{"compound": "Al2Zn10Ca", "space_group": "Fmmm", "method": "DFT-r2SCAN", "formation enthalpy [eV/atom]": -0.14}
{"compound": "suzukiite (VBaSi2O7)", "method": "r2SCAN+U", "formation enthalpy [eV/atom]": -3.08}
{"compound": "magnesiochromite (Cr2MgO4)", "lab value": "formation enthalpy -418.54 kcal/mol (298 K)", "method": "DFT-HSE06", "formation enthalpy [eV/atom]": -2.55}
{"compound": "MnP3O9", "space_group": "Cc", "method": "r2SCAN+U", "formation enthalpy [eV/atom]": -2.34}
{"compound": "InSc", "space_group": "P4/mmm", "method": "DFT-r2SCAN", "formation enthalpy [eV/atom]": -0.56}
{"compound": "Be15Cu2Ti2", "space_group": "R-3m", "method": "DFT-r2SCAN", "formation enthalpy [eV/atom]": -0.20}
{"compound": "AgSrTeF", "space_group": "P4/nmm", "method": "DFT-r2SCAN", "formation enthalpy [eV/atom]": -2.15}
{"compound": "SrBa2TeO6", "space_group": "C2/m", "method": "DFT-r2SCAN", "formation enthalpy [eV/atom]": -2.56}
{"compound": "MgRh2Sb", "space_group": "Fm-3m", "method": "DFT-r2SCAN", "formation enthalpy [eV/atom]": -0.54}
{"compound": "CuPtY", "space_group": "Pnma", "method": "DFT-r2SCAN", "formation enthalpy [eV/atom]": -0.88}
{"compound": "GaMgAgSe3", "space_group": "C222_1", "method": "r2SCAN+rVV10", "formation enthalpy [eV/atom]": -0.82}
{"compound": "MnAg2F6", "space_group": "P-3", "method": "r2SCAN+U", "formation enthalpy [eV/atom]": -2.01}
{"compound": "In6Ba4O13", "space_group": "Iba2", "method": "DFT-PBEsol", "formation enthalpy [eV/atom]": -2.01}
{"compound": "OsTbB2", "space_group": "Pnma", "method": "DFT-r2SCAN", "formation enthalpy [eV/atom]": -0.63}
{"compound": "Sc5As4Te", "space_group": "P6_3/mmc", "method": "DFT-r2SCAN", "formation enthalpy [eV/atom]": -1.58}
{"compound": "Pd21Mn11", "space_group": "P4/mmm", "method": "DFT-r2SCAN", "formation enthalpy [eV/atom]": -0.44}
{"compound": "ZrPbO4", "space_group": "P2/c", "method": "HSEsol", "formation enthalpy [eV/atom]": -2.22}
{"compound": "CoMgAs2O7", "space_group": "C2", "method": "r2SCAN+U", "formation enthalpy [eV/atom]": -1.78}
{"compound": "Ti2Ta2NbC5", "space_group": "R3m", "method": "DFT-r2SCAN", "formation enthalpy [eV/atom]": -0.81}
{"compound": "NbTaCuS4", "space_group": "P3m1", "method": "DFT-r2SCAN", "formation enthalpy [eV/atom]": -1.08}
{"compound": "Mg2NF", "space_group": "I4_1/amd", "method": "DFT-r2SCAN", "formation enthalpy [eV/atom]": -2.02}
{"compound": "skutterudite CoAs3", "method": "r2SCAN+rVV10", "formation enthalpy [eV/atom]": -0.31}
{"compound": "Sn3Se4", "space_group": "R-3m", "method": "r2SCAN+rVV10", "formation enthalpy [eV/atom]": -0.42}
{"compound": "BeB2C2", "space_group": "Pmmn", "method": "rev-vdW-DF2", "formation enthalpy [eV/atom]": -0.14}